{"compound": "titanium diboride", "space_group": "P6/mmm, No. 191", "system": "interstitial F diffusion, along [001], the slowest diffusion direction", "method": "RPBE + harmonic transition-state theory on rescaled r2SCAN geometries and vibrations", "remark": "not checked against measurements; most of the impurity would be trapped at vacancies, so a measured diffusivity would be lower", "base-10 logarithm of the diffusivity D (m²/s) at 100 °C": -35.5, "base-10 logarithm of the diffusivity D (m²/s) at 400 °C": -22.2, "base-10 logarithm of the diffusivity D (m²/s) at 800 °C": -16.0, "diffusion Ea (local Arrhenius slope, 400 °C) [eV]": 2.20, "common logarithm of the diffusion frequency factor D₀ in m²/s at 400 °C": -5.7}
{"compound": "reaction MoF₅* + H* → MoF₄* + HF* on Mo/Si-terminated tetragonal MoSi₂(110)", "method": "r2SCAN+rVV10//rev-vdW-DF2", "remark": "the same calculation in rev-vdW-DF2 missed its lab check", "barrier height from the separately adsorbed reactants [eV]": 1.52}
{"compound": "a Ga vacancy near the interface of pseudomorphic Al0.5Ga0.5N on GaN(0001)", "system": "1.0 Å into the Al0.5Ga0.5N from interface 2, the N face, (000-1), of GaN against Al0.5Ga0.5N, at a site bonded to 4 N", "method": "HSE06 hybrid DFT", "remark": "one site in one model; the defect moves or rebonds away from this site", "net spin polarization N↑ − N↓ in charge state +4 [μB]": 1, "shortest N···N separation across the vacancy, charge state +4 [Å]": 1.25, "max. Hirshfeld spin per atom (N, q = +4) [μB]": 0.75}
{"compound": "single silicon atom on the (101̄0) face of ruthenium", "method": "transition-state theory on RPBE with PBEsol's prefactor", "remark": "the same calculation in r2SCAN+rVV10 missed its lab check on barriers; the program warned about an electronic state; the slab's magnetism may be an artefact", "surface-diffusion hop rate per path, lowest-barrier direction, 25 °C [s⁻¹]": 3300, "surface-diffusion hop rate per path, lowest-barrier direction, 100 °C [s⁻¹]": 250000, "surface-diffusion hop rate per path, lowest-barrier direction, 250 °C [s⁻¹]": 3.5e+07, "surface-diffusion hop rate per path, lowest-barrier direction, 400 °C [s⁻¹]": 5.4e+08}